Calculated properties

- Zr$_2$VN$_2$ (C2/m, #12), (110) surface, slab thickness = 4.1 Å: r²SCAN work function φ 3.0 eV
- Mg$_4$In$_3$ (P6$_3$/m, #176), (0001) surface, slab thickness = 10.6 Å: HSE06 work function φ 3.7 eV
- SrNi$_4$P$_2$, (001) surface slab, about 9 Å thick, orientation given in the ordered crystal's axes, with barium in place of the outermost strontium: HSE06 (remark: doubtful: this k-mesh is coarse for a metal) work function φ 3.2 eV
- RhCo$_3$ (Pm-3m, #221), (311) surface, slab thickness = 5.4 Å: BLYP work function φ 3.9 eV
- NpSe (Fm-3m), (110) surface, 6.0 Å film: r²SCAN work function φ 2.9 eV
- CuAl$_5$ (P4/mmm, #123), (101) surface, slab thickness = 5.4 Å: r²SCAN work function φ 4.2 eV
- Heusler MnCu$_2$In, (110) surface, slab thickness = 6.5 Å: r²SCAN work function φ 4.5 eV
- CrCoP (Pnma, #62), (001) surface, slab thickness = 9.9 Å: r²SCAN (remark: doubtful) work function φ 4.4 eV
- VW2GeSi5 (Fmm2), (010) surface, 20.4 Å film: vdW-DF-C09 work function φ 4.4 eV
- AuAg$_2$In (I-4m2, #119), (100) surface, slab thickness = 4.2 Å: PBEsol work function φ 4.4 eV
- Ag$_2$CuAl$_2$ (Imm2, #44), (010) surface, slab thickness = 5.6 Å: LDA work function φ 4.5 eV
- Pd5Ni (R32), (10-10) surface, 5.4 Å film: GAM work function φ 4.7 eV
- LaIrIn$_2$ (Cmcm, #63), (001) surface, slab thickness = 16.3 Å: PBEsol work function φ 3.9 eV
- TiSnS3Se, neutral S vacancy (site 2 of 3) in a sheet, 36-atom cell: HISS (remark: doubtful: this k-mesh is coarse for a metal) work function φ 5.7 eV
- NbMnCoGa (F-43m), (110) surface, 4.2 Å film: r²SCAN (remark: doubtful) work function φ 4.5 eV
- HfNb$_2$Ga$_2$ (P4/mbm, #127), (100) surface, slab thickness = 17.5 Å: r²SCAN work function φ 3.9 eV
- Au$_3$Sn$_2$Ge$_2$ (C2/m, #12), (001) surface, slab thickness = 12.5 Å: HSE06 work function φ 4.4 eV
- PtNi$_2$, (001) surface slab, approx. thickness 11 Å, Cu instead of the outermost Ni: r²SCAN work function φ 5.1 eV
- RhPt5Pd4 (P4/mmm), (110) surface, 3.9 Å film: r²SCAN work function φ 5.5 eV
- LaIrAuGa$_2$ (P4/nmm, #129), (100) surface, slab thickness = 6.4 Å: r²SCAN work function φ 3.9 eV
- Co3Zn (R-3m), (10-10) surface, 5.1 Å film: r²SCAN work function φ 4.5 eV
- TaMnFeSn (F-43m, #216), (110) surface, slab thickness = 6.4 Å: PBEsol+SOC (remark: doubtful) work function φ 4.5 eV
- Ti3SnC (P4/mbm), (100) surface, 8.9 Å film: r²SCAN work function φ 2.9 eV
- SrNiSi2, (11-20) film, about 10 Å thick (on the ordered crystal's own axes), with Pt for the outermost Ni: r²SCAN work function φ 3.5 eV